First-principles data

Formula  Symmetry  Theory  Volume per atom [Å^3/atom]
Ho2Ti2O7  Fd-3m, #227  r²SCAN+U  11.6
Y3ScO6  R-3, #148  HSE06  14.0
Sc2BiSe  R-3m, #166  r2SCAN  23.6
Ag2BeSiO4  Pca21  HSE06  11.2
Cs4MgO3  P-1, #2  r²SCAN+rVV10  26.1
SmThGe2  Amm2, #38  r2SCAN  25.1
SrBi7V8O32  P1, #1  r2SCAN  13.4
CsZr4O3N3  P21/m, #11  r2SCAN  16.4